Compound & Space group & Case & Method & Remark & Result \\
\hline
GaB3N2P2 & Cm & neutral Ga-on-P antisite (next to 3 B), 32-atom cell & rVV10 & - & average DOS within approximately ±0.4 eV of the Fermi level 0.070 states/eV per atom \\
ScFe$_{2}$Pt$_{9}$ & P4/mmm, tetragonal & - & DFT-HSE06 & not the ground state & average DOS within approximately ±0.4 eV of the Fermi level 0.360 states/eV per atom; spin polarization near the Fermi level -6.40 %; Voigt–Reuss–Hill shear modulus 109.9 GPa; Young's modulus (Voigt–Reuss–Hill average) 285.8 GPa; single-crystal elastic constant C11 337.4 GPa; single-crystal elastic constant C12 189.7 GPa \\
ScZr3Zn8 & P3m1 & neutral Zn-on-Zr antisite (next to 3 Sc, 12 Zn and 1 Zr), 36-atom cell & DFT-r2SCAN & - & average DOS within approximately ±0.4 eV of the Fermi level 0.739 states/eV per atom \\
IrPd3 & I4/mmm & neutral Ir vacancy, 32-atom cell & HISS & - & average DOS within approximately ±0.4 eV of the Fermi level 0.715 states/eV per atom \\
Lu1 P5 Y4 & I4/m & - & DFT-HSE06 & - & average DOS within approximately ±0.4 eV of the Fermi level 0.059 states/eV per atom \\
ordered Sr$_{0.25}$Ca$_{0.75}$Zn$_{2}$ & Cm, monoclinic & neutral missing Zn atom (site 2 of 4), 36-site supercell & DFT-PBEsol & - & average DOS within approximately ±0.4 eV of the Fermi level 0.549 states/eV per atom \\
Ba$_{4}$Ag$_{3}$Ga & Pmm2, orthorhombic & neutral missing Ba atom (next to 6 Ag and 1 Ga), 32-site supercell & vdW-DF-C09 & - & average DOS within approximately ±0.4 eV of the Fermi level 0.734 states/eV per atom \\
Ti$_{3}$AlC & R$\bar{3}$m, rhombohedral & C-site Se, 1 out of 7 & HSE12s & - & average DOS within approximately ±0.4 eV of the Fermi level 0.595 states/eV per atom \\
Nb3VCu8 & C2/m & - & BEEF-vdW & - & average DOS within approximately ±0.4 eV of the Fermi level 0.686 states/eV per atom; mixing enthalpy with respect to Immm NbCu$_{2}$ and Immm VCu$_{2}$ 0.036 meV/atom \\
RbF$_{2}$ & I4/mmm, tetragonal & Rb-site Sr, 1 out of 8 & HISS & - & average DOS within approximately ±0.4 eV of the Fermi level 0.795 states/eV per atom \\
BaPt$_{4}$B$_{4}$ & I4/m, tetragonal & B-site C, 1 out of 12 & r2SCAN+SOC & - & average DOS within approximately ±0.4 eV of the Fermi level 0.238 states/eV per atom \\
Sr$_{2}$Pt$_{3}$AuGa$_{4}$ & C222, orthorhombic & - & BEEF-vdW & - & average DOS within approximately ±0.4 eV of the Fermi level 0.480 states/eV per atom \\
Ti$_{2}$Au & I4/mmm, tetragonal & neutral missing Ti atom, 27-site supercell & r2SCAN+SOC & - & average DOS within approximately ±0.4 eV of the Fermi level 0.789 states/eV per atom \\
Y$_{2}$ScZr$_{3}$N$_{6}$ & C2/m, monoclinic & - & DFT (LDA) & - & average DOS within approximately ±0.4 eV of the Fermi level 0.253 states/eV per atom \\
Ba2Rh3PdSb4 & P-4m2 & neutral Sb-on-Rh antisite (5-fold site), 30-atom cell & HISS & - & average DOS within approximately ±0.4 eV of the Fermi level 0.402 states/eV per atom \\
SnSi$_{3}$C$_{2}$Ge$_{2}$ & P3m1, trigonal & neutral missing C atom (next to 3 Si and 1 Sn), 32-site supercell & DFT-r2SCAN & - & average DOS within approximately ±0.4 eV of the Fermi level 0.168 states/eV per atom \\